Computed values

crystal & symmetry & system & functional & remark & result \\
\hline
single Mn adatom on θ-TaN(0001), with a full layer of NH in the places of the next N & - & - & RPBE & the same calculation in r2SCAN+rVV10 missed its lab check on barriers; an idealized termination & hopping diffusion barrier E_hop along the lowest-barrier direction 0.698 eV \\
V_O defect in amorphous InGaZnO₄ generated with a cooling rate of 3 K/ps & - & realization no. 3 of the 168-atom cell & DD-PBE0 + transition-state theory with r2SCAN prefactors & a learned potential made the glass; not checked against measurements & activation energy for defect diffusion (charge +2, 100–400 °C) 1.36 eV; log10 D_0 (cm²/s), q = +2, 100–400 °C -1.1 \\
α-cristobalite SiO2(101) with 4.9 single silanols per nm² & - & surface O atom (bonded to H and Si, and to In of the adsorbate; donating an H bond to O; 0.1 Å below the adsorbate-free surface's top heavy atom) beside the adsorbed product of the step O-H* + InMe3 → O-InMe2* + CH4, coverage 0.61 per nm² & r2SCAN ΔSCF on r2SCAN+rVV10 geometries & its lab check passed, but had no case like this; the product may have lower forms & O 1s binding energy (referenced to the vacuum level of the adsorbate-free surface, calibrated to one measured line) 539.07 eV; oxygen 1s core-electron binding energy shift (ΔCEBE) from the same level in the substrate 1.10 eV; O 1s initial-state shift vs. the substrate line 0.94 eV; final-state (screening) contribution to the O 1s binding energy shift from the substrate line 0.16 eV \\
amorphous TiO₂ with 4.1 OH/nm² & - & reaction O-H* + MoF6 → O-MoF5* + HF (with that O pulled off the surface in the product's settled form), 1.46 nm² surface unit cell, gas-phase pressure of 10 Pa & transition-state theory on r2SCAN+rVV10 & this method missed its lab check on sticking probabilities; a higher saddle may lie on the way; an unconfirmed saddle; one patch of a glass that a learned potential made; with estimated vibrations & Arrhenius activation energy referenced to the adsorbed state at 250 °C 0.59 eV; lg(A/s⁻¹) for the forward reaction of the adsorbed reactant, T = 250 °C 14.1; log10 of the forward rate constant from the adsorbed state (s⁻¹) at 250 °C 8.4; log10 of the backward rate constant (s⁻¹) at 250 °C 11.9; log10 γ (γ = reaction probability per collision) at 250 °C -1.1 \\
HfAl & Cmcm, No. 63 & hafnium-on-aluminum-site plus aluminum monovacancy pair & RPBE & the same calculation in r2SCAN missed its lab check on diffusion in compounds & effective formation energy at 300 °C and exact stoichiometry 2.98 eV \\
Mg replacing Al at the 180° (10-10) DW in wurtzite-phase AlN & - & IDB* boundary (zigzag), defect carrying charge -1, sheet density of one defect per 93 Å², wall translated with a flat profile & LDA on r2SCAN+rVV10 geometries & not checked against measurements & domain-wall propagation barrier in the absence of the defect, at equal wall area 2.976 eV \\
hydrogenated silicon-rich silicon nitride (SRN, a-SiN:H, H atomic fraction 13%) represented by Si₅₂N₅₆H₁₆ & - & reaction Si-N + H2 → Si-H + H-N of one molecule with one Si-N bond, at one 1.79 Å bond picked for a low transition state, with the attacked Si bonded to 2 N and 2 Si, and the leaving N to 3 Si at angles of 112° and 115° to the bond, in the product & r2SCAN+rVV10 & the glass is a bond-switching model; the attacked bond doesn't fully break & partial charge of the attacked silicon from Bader analysis 1.82 e; Bader effective charge of the departing N atom -2.00 e; Bader charge of the molecule's attacking hydrogen -0.63 e; Bader charge of the transferred hydrogen 0.44 e \\
the reaction TiH(NH2)* → TiH* + NH2* on N/Ti-terminated TiN(100) & - & - & harmonic transition-state theory on optB88-vdW//rev-vdW-DF2 & the same calculation in rev-vdW-DF2 missed its lab check on barriers & 200 °C forward rate constant, log10(k/s⁻¹) -8.5; 300 °C forward rate constant, log10(k/s⁻¹) -4.8; 400 °C forward rate constant, log10(k/s⁻¹) -2.2; log10 of the backward rate constant in site⁻¹ s⁻¹ at 300 °C and unit coverages 10.6 \\
theta-aluminium oxide & - & H interstitial defect next to a H interstitial defect, lowest-energy structure taken separately for each charge & HSE & the pair may not be bound; not checked against measurements & lowest diagonal component of the elastic dipole tensor in its principal axes, for charge state -2 and a Fermi level at the valence band edge (positive if it swells the crystal) 4.7 eV; elastic dipole tensor, middle principal component, q = -2, E_F at VBM, positive if the defect expands the lattice 10.7 eV; most positive principal value of the elastic dipole tensor for charge state -2, Fermi level pinned at the VBM (positive for an expansive defect) 26.0 eV \\
gaseous NbH2Cp(CO)3 & - & - & ωB97X-D3(BJ) & - & permanent dipole moment 3.28 D \\
hydrogen interstitial close to the amorphous HfO₂/amorphous Al₂O₃ interface & - & depth of 0.3 Å in amorphous Al₂O₃ from interface 2, 1 O neighbor(s) in charge state +1, 2 Hf neighbor(s) in charge state -1 & TASK & one site in one model; a metastable level in HSE06; its depth differs with its charge; the same calculation in HSE06 missed its lab check & (+1/0) charge transition level above the VBM of amorphous HfO₂ 4.77 eV \\
free-standing ZrO₂ slab (parent phase: non-polar orthorhombic Pbcn, orientation: (011), cation layers: 12) & - & orientation given in the axes of a 5.0 × 5.6 × 5.2 Å cell, both faces clean & LDA on r2SCAN+rVV10 geometries & not checked against measurements & E_rel of the parent crystal (reference: bulk monoclinic P21/c) 198.1 meV per cation \\